Computed values

| crystal | symmetry | case | theory | remark | result |
|---|---|---|---|---|---|
| RbHgBiBr3Cl3 | P1 | - | GGA-PBEsol | without LO-TO splitting | ω<sub>max</sub>(Γ) 232 1/cm |
| IrCu | I4<sub>1</sub>/amd, #141 | - | rev-vdW-DF2 | - | frequency of the lowest Γ-point optical mode (negative values denote imaginary frequencies) 127.1 1/cm |
| MgCd2HgS4 | Pm | -1.2% uniaxial strain along [001] | LDA | - | V/N 24 Å³/atom |
| Mg<sub>4</sub>Sc<sub>4</sub>CoNi | Cmmm, #65 | - | PBEsol+DMFT | - | largest long-lived d-shell local moment in the paramagnetic state 0.348 Bohr magnetons; largest instantaneous d-electron local moment 1.464 Bohr magnetons; ratio of the quasiparticle effective mass to the band mass 1.212 |